First-principles data

- Pt(001)/P4mm-PbTiO3(001)/Pt(001) junction in short circuit, 17 cation planes thick, ending in TiO2, at -1% biaxial strain, fcc Pt strained to fit the film, abrupt single-domain model, planes counted from the interface that the polarization points away from: r²SCAN+rVV10 (remark: not checked against measurements) layer-averaged cation Bader charge (cation layer 13) 2.28 e, layer-averaged cation Bader charge (cation layer 14) 1.43 e, layer-averaged cation Bader charge (cation layer 15) 2.28 e, layer-averaged cation Bader charge (cation layer 16) 1.44 e, layer-averaged cation Bader charge (cation layer 17) 2.12 e